When a substitutional Hg atom in diamond-cubic Ge (No. 227) (at the measured lattice, charge 0, spin 1, about C3v symmetry, nucleus: Ge with 3 Ge at 2.42 to 2.44 Å and 1 Hg at 2.57 Å, 2.57 Å from the atom with the most spin, mean of 3 alike) is calculated with r2SCAN on HSE06 geometries (remark: the ground state is unsure; probably depends on the cell's size; sensitive to the k-mesh; the isotropic part lacks core polarization), the isotropic component of the germanium-73 hyperfine tensor is -10.9 MHz and the ⁷³Ge anisotropic hf coupling A_aniso (A∥ = A_iso + 2A_aniso) is -4.56 MHz.
We ran r2SCAN on HSE06 geometries on Hg on Ge's site in rutile GeO2 (P42/mnm) (charge 0, spin 1, about D2h symmetry, nucleus: Ge with 6 O at 1.87 to 1.89 Å, 3.47 Å from the atom with the most spin, mean of 4 alike) (remark: the isotropic part lacks core polarization) and found that its isotropic component of the germanium-73 hyperfine tensor is 1.45 MHz and its ⁷³Ge anisotropic hf coupling A_aniso (A∥ = A_iso + 2A_aniso) is -0.07 MHz.
When Ge on Al's site next to Ge on Al's site in alpha-Al2O3 (R-3c) (charge -1, spin 1/2, about C1 symmetry, nucleus: Ge with 6 O at 1.90 to 2.14 Å, part of the defect and with the most spin) is calculated with HSE06 (remark: this charge is never the stable one; the isotropic part lacks core polarization), the isotropic component of the germanium-73 hyperfine tensor is -1513 MHz and the ⁷³Ge anisotropic hf coupling A_aniso (A∥ = A_iso + 2A_aniso) is -2.97 MHz.
When the complex formed by a K interstitial and substitutional Ge on the Si site in α-quartz SiO2 (No. 154) (charge 0, spin 1/2, about C1 symmetry, nucleus: Ge with 4 O at 1.83 to 1.90 Å, part of the defect and with the most spin) is calculated with HSE06 (remark: this charge is never the stable one; the isotropic part lacks core polarization), the isotropic component of the germanium-73 hyperfine tensor is -814 MHz and the ⁷³Ge anisotropic hf coupling A_aniso (A∥ = A_iso + 2A_aniso) is -13.3 MHz.
When the complex formed by a substitutional S atom and a substitutional Ge atom in cubic C (No. 227) (charge -1, spin 1/2, about Cs symmetry, nucleus: Ge with 3 C at 1.77 to 1.78 Å and 1 S at 1.98 Å, part of the defect, 2.71 Å from the atom with the most spin) is calculated with HSE06 (remark: the isotropic part lacks core polarization), the isotropic component of the germanium-73 hyperfine tensor is -14.5 MHz and the ⁷³Ge anisotropic hf coupling A_aniso (A∥ = A_iso + 2A_aniso) is -0.33 MHz.
We ran PBEsol on HSE06 geometries on the complex formed by a F interstitial and substitutional B on the Ge site in zincblende SiGe (an ordered alloy, charge -1, spin 1/2, about Cs symmetry, nucleus: Ge with 4 Si at 2.40 to 2.41 Å, 3.25 Å from the atom with the most spin) (remark: this charge is never the stable one; probably depends on the cell's size; the isotropic part lacks core polarization) and found that its isotropic component of the germanium-73 hyperfine tensor is -19.3 MHz and its ⁷³Ge anisotropic hf coupling A_aniso (A∥ = A_iso + 2A_aniso) is 0.17 MHz.
When substitutional Ge on the Y site in cubic Y2O3 (charge 0, spin 1/2, on the Y site with 6 O at a mean 2.28 Å, about C3 symmetry, nucleus: Ge with 3 O at 1.89 Å, part of the defect and with the most spin) is calculated with HSE06 (remark: this charge is never the stable one; the isotropic part lacks core polarization), the isotropic component of the germanium-73 hyperfine tensor is -951 MHz and the ⁷³Ge anisotropic hf coupling A_aniso (A∥ = A_iso + 2A_aniso) is -14.5 MHz.